First-principles data

* Pd5Cu2Sb (C2/m, monoclinic), neutral copper vacancy defect, 32-atom cell, from the pure elements: DFT-HSE06 (remark: doubtful: it includes the strain energy of another functional's geometry) energy of formation 1.2 eV
* Rb2SeF4Br2 (I4/mmm), neutral Br vacancy, 36-atom cell, from the pure elements: DFT-r2SCAN energy of formation 1.5 eV